First-principles data

Within r2SCAN+U, monoclinic CoFe₃(PO₄)₄ in No. 6 is found to have a bulk modulus of 61 GPa.